Computed values

We ran r2SCAN-D4/SMD//B3LYP-D4 on the breaking of the Al-O bond in a cluster model of Al2O3, Al(OH)2(H2O)-OAl(OH)2(H2O), on reaction with HBr in the aqueous phase (3 further explicit waters, etchant at 1 mol/L, its parts already together, direct path with no adduct) (remark: this method missed its lab check; the metal has fewer neighbors than in many solids, so may react far more easily than its film; the metal may hold too few waters; ωB97M-V's barriers on metals are below measured ones; forms with a further bridge, which can be much lower, were left out) and found that its overall free-energy barrier ΔG‡ (25 °C, largest climb from the reactants or any earlier minimum) is 52.5 kJ/mol and its log₁₀(k_TST/s⁻¹) per bond (25 °C, [preassociated etchant] = 1 M) is 3.6.

When OH⁻ attack on GeH3-H in water leading to Ge–H cleavage (3 further explicit waters, etchant at 1 mol/L, associative path) is calculated with r2SCAN-D4/SMD//B3LYP-D4 (remark: this method missed its lab check; rough, as its top isn't a saddle; ωB97M-V's barriers for Ge and SiGe are far above those from measured etch rates), the overall free-energy barrier ΔG‡ (25 °C, largest climb from the reactants or any earlier minimum) is 116.5 kJ/mol and the base-10 logarithm of the per-bond Eyring rate in s⁻¹ at 25 °C and an etchant concentration of 1 mol L⁻¹ is -7.6.

When In-O bond breaking by OH⁻(aq) in In2O3 modeled as an In(OH)2(H2O)-OIn(OH)2(H2O) cluster (3 further explicit waters, etchant at 1 mol/L, hydrolysis) is calculated with LC-ωPBE-D3(BJ)/SMD//B3LYP-D4 (remark: this method missed its lab check; the metal has fewer neighbors than in many solids, so may react far more easily than its film; the metal may hold too few waters; ωB97M-V's barriers on metals are below measured ones; forms with a further bridge, which can be much lower, were left out), the overall free-energy barrier ΔG‡ (25 °C, largest climb from the reactants or any earlier minimum) is 22.4 kJ/mol and the base-10 logarithm of the per-bond Eyring rate in s⁻¹ at 25 °C and an etchant concentration of 1 mol L⁻¹ is 8.9.

When Si–O bond cleavage in Si(OSiH3)2Cl-OSiH3 (a cluster model of SiO2) by F⁻ in aqueous solution (3 further explicit waters, etchant at 1 mol/L, associative path) is calculated with ωB97M-V/SMD//B3LYP-D4 (remark: this method missed its lab check; a lower path may exist), the overall free-energy barrier ΔG‡ (25 °C, largest climb from the reactants or any earlier minimum) is 91.5 kJ/mol, the base-10 logarithm of the per-bond Eyring rate in s⁻¹ at 25 °C and an etchant concentration of 1 mol L⁻¹ is -3.2 and the log_10 of the second-order transition-state theory rate constant per bond in M⁻¹ s⁻¹ (25 °C, dilute limit) is -2.8.

When the aqueous silicon nitride etch step in which water breaks the Si-N bond of the model cluster Si(NH2)2(OH)-NHSiH3 with the help of F⁻ (3 further explicit waters, etchant at 1 mol/L, associative path) is calculated with r2SCAN-D4/SMD//B3LYP-D4 (remark: this method missed its lab check; ωB97M-V's Si-N barriers are far below those from measured etch rates), the overall free-energy barrier ΔG‡ (25 °C, largest climb from the reactants or any earlier minimum) is 66.4 kJ/mol and the base-10 logarithm of the per-bond Eyring rate in s⁻¹ at 25 °C and an etchant concentration of 1 mol L⁻¹ is 1.2.

When the aqueous cleavage of the Sn-O bond of Sn(CH3)(OH)2-OSn(OH)2CH3 (a cluster model of a tin-oxo resist) by acetic acid (3 further explicit waters, etchant at 1 mol/L, an alternative to the lowest path found, a path on which the metal first binds the new group) is calculated with PBE0-D3(BJ)/SMD//B3LYP-D4 (remark: this method missed its lab check; rough, as a constrained structure stands in for a saddle; the metal has fewer neighbors than in many solids, so may react far more easily than its film; the metal may hold too few waters; ωB97M-V's barriers on metals are below measured ones; forms with a further bridge, which can be much lower, were left out), the overall free-energy barrier ΔG‡ (25 °C, largest climb from the reactants or any earlier minimum) is 28.9 kJ/mol.

We ran LC-ωPBE-D3(BJ)/SMD//B3LYP-D4 on NH3 attack in aqueous solution that breaks the Si–Si bond of the silicon model compound SiH3-SiH3 (3 further explicit waters, etchant at 1 mol/L, direct path with no adduct) (remark: this method missed its lab check) and found that its overall free-energy barrier ΔG‡ (25 °C, largest climb from the reactants or any earlier minimum) is 153.4 kJ/mol and its base-10 logarithm of the per-bond Eyring rate in s⁻¹ at 25 °C and an etchant concentration of 1 mol L⁻¹ is -14.1.

We ran ωB97M-V/C-PCM//B3LYP-D4 on silicon–carbon bond cleavage by HF under aqueous conditions for SiC or SiCO modeled as the cluster Si(OH)3-C(SiH3)3 (3 further explicit waters, etchant at 1 mol/L, associative path) (remark: this method missed its lab check; rough, as its top isn't a saddle) and found that its overall free-energy barrier ΔG‡ (25 °C, largest climb from the reactants or any earlier minimum) is 123.0 kJ/mol and its base-10 logarithm of the per-bond Eyring rate in s⁻¹ at 25 °C and an etchant concentration of 1 mol L⁻¹ is -8.8.